{"formula": "platinum difluoride (PtF2)", "sg": "No. 61", "xc": "r²SCAN", "maximum on-site magnetic moment [μB]": 1.24, "magnetic polarization J [T]": 0.00, "lowest energy among non-FM spin configurations, referenced to FM [meV per magnetic atom]": -130}